Calculated properties

According to vdW-DF3-opt2, the (100) surface plane of Pt7Hf (I4/mmm) (t_film = 9.9 Å) has an electron work function of 5.44 eV.

According to r2SCAN, the (10-10) surface of FeB4 (P63/mmc) (4.9 Å film) has an electron work function of 4.62 eV.